Within optB88-vdW//rev-vdW-DF2, the reaction NH2NH* → NHNH* + H* on Ir(211) (remark: the same calculation in rev-vdW-DF2 missed its lab check) is found to have an activation barrier from the adsorbed reactant of 0.77 eV.